Computed values

Al3P2As [P3m1], under biaxial strain of +2.4% in the (0001) plane / SevenNet-0 (machine-learned potential) / volume per atom 22 Å³/atom
Ca3Zn6As3BiP2 [P31m], under uniaxial strain of -0.8% in the [11-20] direction / HSEsol / calculated band gap 1.1 eV
Fe2P-type Pt2Ge [P-62m], under uniaxial strain of +0.75% in the [1-100] direction / LDA / electronic density of states near the Fermi level (within about 0.2 eV) 0.227 states/eV per atom
ordered In0.25Sc0.5Al0.25N [P-4m2], under biaxial strain of +0.75% in the (001) plane / PBEsol / static dielectric constant 12
VFeSb [F-43m], lattice fixed to that of NbFeSb / SevenNet-l3i5 (machine-learned potential) / lowest q = 0 optical phonon frequency ν_opt (minus sign if imaginary) 138.0 cm-1
K2AgGaH6 [Fm-3m], at 9 GPa / RPBE / electronic density of states near the Fermi level (within about 0.2 eV) 0.086 states/eV per atom
Al3PAs2 [I-4m2] / LDA / static dielectric constant 11
PrCrS3 [Pm-3m] / PBEsol / magnetization M 0.0 μB per atom
ordered W0.5Mo0.5S0.5Te1.5 [P3m1], +2% strain along the [11-20] axis, no transverse cell relaxation / LDA (remark: doubtful: the gap is so narrow that the bands may be inverted) / reciprocal of the direction-averaged inverse hole effective mass 0.990 mₑ
4H-SiC [P63mc], under biaxial strain of +2% in the (11-20) plane / PBE0@PBE / calculated minimum direct band gap 4.858 eV; vs experimental value: unstrained SiC (3C, F-43m): smallest direct gap 6.0 eV (298 K)
SiZr5N6 [C2/m] / PBE / density 6.789 g/cm3 / mean nearest-neighbour (NN) spacing 2.134 Å / a 14.04 Å / b lattice parameter 3.156 Å / c-axis length 6.456 Å / β (conventional cell) 103.7 deg
ordered W0.25Mo0.75S0.25Se1.75 [P3m1] / HSE03 / calculated band gap 1.0 eV
tetragonal Pt3Al [P4/mbm] / r2SCAN / electronic density of states near the Fermi level (within about 0.4 eV) 0.499 states/eV per atom
ordered ZnSe0.5Te0.5 [P-4m2], +2% strain along the [110] axis, no transverse cell relaxation / PET-MAD-S 1.6+D3(BJ) (machine-learned potential) / lowest q = 0 optical phonon frequency ν_opt (minus sign if imaginary) 67.98 cm-1
ordered Ni3Ge0.5Si0.5 [P4/mmm], (001)-plane biaxial strain: -3.6%, cell clamped out of plane / PBEsol / mean nearest-neighbour (NN) spacing 2.382 Å / smallest first-neighbour distance of germanium 2.382 Å / maximum distance from Ge to its first-shell neighbors 2.455 Å
ZrMoN2 [R-3m] / r²SCAN+rVV10 / electronic density of states near the Fermi level (within about 0.2 eV) 0.508 states/eV per atom / mean Fermi speed 4.934 10⁵ m/s